DFT results

compound	symmetry	system	theory	remark	formation energy relative to that of off-center Cl on Cu's site, at the 2a Cu site [eV]
CuAl	C2/m	Cl at a vacancy of Al near Al on Cu's site, replacing one 2a Cu atom, cell with β = 125°	PBEsol	not checked against measurements	-0.25